(101) surface of α-cristobalite SiO2 with a single-silanol density of 4.9 nm⁻², etch step (*O)SiF3 + H2O(g) + H2O(g) → *OH + H2O(g) + SiF3(OH)(g) (H2O breaking the last Si-O back bond, with a second H2O as the proton's relay; once the site has reacted with 2 HF), 1.63 nm² surface cell by HSE06-D3(BJ)//r2SCAN+rVV10 (remark: r2SCAN+rVV10 missed its lab check on barriers; a higher saddle may lie on the way; the saddle covers only a later part of the step) → reaction barrier measured from the adsorbed initial state 1.17 eV, transition state energy ETS referenced to the free reactants -0.22 eV, largest forward energy span between any two states of the reaction profile, including desorption 1.60 eV
Si(111) terminated with one F per outermost Si atom, etch step (*Si)SiF3 + Cl(g) → *Si• + SiClF3(g) (Cl• breaking the last Si-Si back bond; once the site has reacted with 2 F2), 1.15 nm² surface cell by RPBE//r2SCAN+rVV10 (remark: r2SCAN+rVV10 missed its lab check on barriers; an adsorbed atom starts beneath the surface; semilocal DFT tends to lower or remove radicals' barriers) → reaction barrier with respect to the adsorbed reactant 0.20 eV